Calculated properties

Q: What does r²SCAN give for a hexagonal CrN2(11-20) slab in P-6m2, #187 (9.4 Å thick layer) (remark: doubtful)?
A: The work function is 3.28 eV.

Task: estimate the r²SCAN result for a tetragonal Cu2AgPt(110) slab in P4/mmm, #123 (3.9 Å thick layer) (remark: doubtful).
Answer: work function 5.03 eV

Q: What does PBEsol give for a hexagonal Zr6SiSb2(10-10) slab in P-62m, #189 (6.5 Å thick layer)?
A: The work function is 3.75 eV.

Task: estimate the LDA result for an orthorhombic Al5Ir6Zr(010) slab in Cmmm, #65 (6.3 Å thick layer).
Answer: work function 5.05 eV

Task: estimate the SCAN+rVV10 result for the (001) surface of AgAuTe in C2/m (22.2 Å film).
Answer: work function 4.95 eV

Q: What does PBEsol give for an orthorhombic Al3Fe3Mn2(010) slab in Immm, #71 (7.9 Å thick layer) (remark: doubtful)?
A: The work function is 4.96 eV.

Q: What does HSE06 give for a monoclinic GaCu2Ca2(010) slab in C2/c, #15 (5.6 Å thick layer)?
A: The work function is 2.90 eV.

Q: What does MS0 give for Sb substituting for S (2-fold site) in a sheet of Sn2S3 (1 in 18) (remark: doubtful)?
A: The work function is 4.91 eV.

Task: estimate the HSEsol result for a tetragonal Al2Zn2Mg(100) slab in I4/mmm, #139 (7.7 Å thick layer) (remark: doubtful).
Answer: work function 4.11 eV

Task: estimate the PBEsol result for a hexagonal InNbTaC(11-20) slab in P-6m2, #187 (6.3 Å thick layer).
Answer: work function 3.86 eV

Task: estimate the rev-vdW-DF2 result for an orthorhombic RhW(100) slab in Pmma, #51 (6.6 Å thick layer).
Answer: work function 5.25 eV

Task: estimate the optB86b-vdW result for a (10-10)-oriented film of AuPdSb2 (≈15 Å thick, Sb → As substitution at the outermost Sb sites).
Answer: work function 4.96 eV

Task: estimate the PBEsol result for a hexagonal Ni2PdCo3(11-20) slab in P-6m2, #187 (5.1 Å thick layer).
Answer: work function 4.57 eV

Task: estimate the HSE06 result for a tetragonal Sn4Fe(101) slab in P4/mcc, #124 (8.5 Å thick layer) (remark: doubtful).
Answer: work function 4.19 eV

Q: What does MS-PBEl give for a tetragonal AlHf8(001) slab in I4/mmm, #139 (8.5 Å thick layer)?
A: The work function is 3.79 eV.

Task: estimate the LDA result for a tetragonal ZnHf5(110) slab in P4/mmm, #123 (8.9 Å thick layer).
Answer: work function 3.64 eV

Task: estimate the r²SCAN result for the (100) surface of ScFeSi in I4/mmm (3.8 Å film) (remark: doubtful).
Answer: work function 3.75 eV

Q: What does HSE06 give for a rhombohedral AlZr6O(11-20) slab in R-3, #148 (4.2 Å thick layer)?
A: The work function is 3.53 eV.

Task: estimate the HSE03+SOC result for the (001) surface of Au3Cu2 in C2/m (8.9 Å film) (remark: doubtful: the k-mesh, or the interpolation on it, may be too coarse).
Answer: work function 4.85 eV

Q: What does LDA give for a tetragonal ZnBa2(110) slab in I4/mmm, #139 (14.3 Å thick layer)?
A: The work function is 1.17 eV.

Task: estimate the HSE12s result for a trigonal VLaN2(10-10) slab in P3121, #152 (11.2 Å thick layer) (remark: doubtful).
Answer: work function 3.02 eV

Task: estimate the LDA result for a tetragonal Pd4Pt4Fe(110) slab in I4/mmm, #139 (11.6 Å thick layer).
Answer: work function 5.54 eV

Task: estimate the r²SCAN result for the (10-10) surface of In3PAs2 in P-3m1 (3.4 Å film).
Answer: work function 4.47 eV

Task: estimate the LDA result for the (11-20) surface of Ag6Al in R-3 (7.6 Å film).
Answer: work function 4.35 eV